Calculated properties

According to r²SCAN, Co3Al4 intermetallic (space group R-3m) has a ρ_calc of 5.32 g cm⁻³, an energy above the lowest-energy combination of other phases of 99 meV atom⁻¹, a cohesive energy of 4.47 eV/atom and a DOS at the Fermi level of 0.66 per eV per atom. According to r²SCAN+rVV10, Pb6S5 (lead sulfide) (space group C2/m) has a ρ_calc of 7.78 g cm⁻³, an energy above the lowest-energy combination of other phases of 100 meV atom⁻¹, a cohesive energy of 3.60 eV/atom and a DOS at the Fermi level of 0.05 per eV per atom. According to r²SCAN, La2Pt8As (space group P4/mmm) has a ρ_calc of 15.76 g cm⁻³, an energy above the lowest-energy combination of other phases of 306 meV atom⁻¹, a cohesive energy of 5.74 eV/atom and a DOS at the Fermi level of 0.18 per eV per atom. According to r²SCAN, Pr2Ni intermetallic (space group C2/m) has a ρ_calc of 6.80 g cm⁻³, an energy above the lowest-energy combination of other phases of 14 meV atom⁻¹ and a DOS at the Fermi level of 1.11 per eV per atom. According to r²SCAN, Nd2Ni2Ga (space group Immm) has a ρ_calc of 8.05 g cm⁻³, an energy above the lowest-energy combination of other phases of 1 meV atom⁻¹ and a DOS at the Fermi level of 0.70 per eV per atom. Experiment gives GeSe (Pnma) a density of 5.6 g/cm³. At the r²SCAN+D4 level, GeSe (space group Cmcm) shows a ρ_calc of 4.74 g cm⁻³, an energy above the lowest-energy combination of other phases of 21 meV atom⁻¹ and a DOS at the Fermi level of 0.07 per eV per atom. According to r²SCAN, Zr4AlN2 (zirconium aluminum nitride) (space group P63/mmc) has a ρ_calc of 6.07 g cm⁻³, an energy above the lowest-energy combination of other phases of 80 meV atom⁻¹, a cohesive energy of 6.39 eV/atom and a DOS at the Fermi level of 0.57 per eV per atom. At the r²SCAN level, ScHfSi2 (space group Amm2) shows a ρ_calc of 6.67 g cm⁻³, an energy above the lowest-energy combination of other phases of 17 meV atom⁻¹ and a DOS at the Fermi level of 0.37 per eV per atom.